{"formula": "hexagonal V2B5", "sg": "#191", "case": "spin-restricted", "xc": "r2SCAN meta-GGA", "energy of formation [eV/atom]": -0.61}
{"formula": "monoclinic K3IrO5", "sg": "#12", "xc": "r2SCAN meta-GGA", "energy to give off O2 [eV per molecule]": 1.57, "mass that the first step gives off as O2 [%]": 4.1}
{"formula": "AlIrI2Br4", "sg": "C2/c", "xc": "r2SCAN+rVV10", "computed band gap [eV]": 2.05}
{"formula": "orthorhombic TlO(NO3)", "sg": "#39", "xc": "rev-vdW-DF2", "energy of formation [eV/atom]": -0.46}